crystal; space group; system; method; remark; result
(010)-oriented TiMoSi₂ surface; P2₁/m; d_slab = 5.9 Å; LDA; -; "nearest-neighbor distance averaged over all atoms 2.423 Å; film thickness (nucleus to nucleus) 4.157 Å; shortest nearest-neighbor distance 2.379 Å"
(010)-oriented FeNiB₂ surface; P2₁/m; d_slab = 7.5 Å; PBEsol; doubtful; "nearest-neighbor distance averaged over all atoms 1.921 Å; film thickness (nucleus to nucleus) 5.935 Å; shortest nearest-neighbor distance 1.761 Å"
(11-20)-oriented NaBiSSe surface; R3m; d_slab = 8.2 Å; PBEsol; -; "nearest-neighbor distance averaged over all atoms 2.657 Å; film thickness (nucleus to nucleus) 6.316 Å; shortest nearest-neighbor distance 2.556 Å"
(11-20)-oriented In₂GaN₂As surface; P3m1; d_slab = 5.4 Å; PBEsol; -; "nearest-neighbor distance averaged over all atoms 2.102 Å; film thickness (nucleus to nucleus) 4.912 Å; shortest nearest-neighbor distance 1.860 Å"
(010)-oriented AuCuSn₈ surface; C222; d_slab = 17.7 Å; PBE; -; "nearest-neighbor distance averaged over all atoms 2.792 Å; film thickness (nucleus to nucleus) 14.59 Å; shortest nearest-neighbor distance 2.729 Å"
CaAl₂Si₂; -; (11-20)-cut slab, thickness ≈ 8 Å, Sr substituted for the outermost Ca; PBEsol; -; "nearest-neighbor distance averaged over all atoms 2.571 Å; distance between the outermost atomic planes 6.524 Å; nearest-neighbor distance between a substituted site and the rest of the film 3.037 Å"
(10-10)-oriented FeBC surface; P6₃mc; d_slab = 7.1 Å; PBE; doubtful: the cells may differ in a second way, such as a distortion that only some of them made, so their differences needn't come from the stated change; "nearest-neighbor distance averaged over all atoms 1.744 Å; film thickness (nucleus to nucleus) 6.202 Å; shortest nearest-neighbor distance 1.506 Å"
(110)-oriented NbRuSb half-Heusler surface; -; d_slab = 10.9 Å; r²SCAN; -; "nearest-neighbor distance averaged over all atoms 2.575 Å; film thickness (nucleus to nucleus) 9.117 Å; shortest nearest-neighbor distance 2.461 Å"
(001)-oriented SnGeO₄ surface; P2₁/c; d_slab = 7.5 Å; PBE; -; "nearest-neighbor distance averaged over all atoms 1.902 Å; film thickness (nucleus to nucleus) 6.919 Å; shortest nearest-neighbor distance 1.807 Å"
(111)-oriented L12 Au₃Cu surface; -; d_slab = 9.2 Å; PBEsol; -; "nearest-neighbor distance averaged over all atoms 2.746 Å; film thickness (nucleus to nucleus) 6.930 Å; shortest nearest-neighbor distance 2.714 Å"
TiCrP; P-62m; (10-10) surface, 5.5 Å film; PBE; doubtful; "nearest-neighbor distance averaged over all atoms 2.391 Å; film thickness (nucleus to nucleus) 4.137 Å; shortest nearest-neighbor distance 2.269 Å"
(11-20)-oriented WC-type zirconium monotelluride surface; -; d_slab = 15.2 Å; PBE; -; "nearest-neighbor distance averaged over all atoms 2.908 Å; film thickness (nucleus to nucleus) 13.98 Å; shortest nearest-neighbor distance 2.865 Å"
PbSnO₂; Imma; two-dimensional (2D) nanosheet, 2-layer slab; rev-vdW-DF2; -; "nearest-neighbor distance averaged over all atoms 2.255 Å; distance between the outermost atomic planes 7.597 Å; average interlayer distance d 5.073 Å"
CoAgAl₂; -; (110)-cut slab, ~8 Å thick, indexed on the ordered crystal's axes, outermost Al replaced by Sn; PBEsol; -; "nearest-neighbor distance averaged over all atoms 2.519 Å; distance between the outermost atomic planes 6.924 Å; nearest-neighbor distance between a substituted site and the rest of the film 2.565 Å"
(100)-oriented Ga₃As₂Sb surface; I-4m2; d_slab = 6.2 Å; PBEsol; -; "nearest-neighbor distance averaged over all atoms 2.488 Å; film thickness (nucleus to nucleus) 4.861 Å; shortest nearest-neighbor distance 2.442 Å"
(110)-oriented rock-salt tin(II) telluride surface; Fm-3m; d_slab = 9.0 Å; PBE; -; "nearest-neighbor distance averaged over all atoms 2.997 Å; film thickness (nucleus to nucleus) 6.967 Å; shortest nearest-neighbor distance 2.995 Å"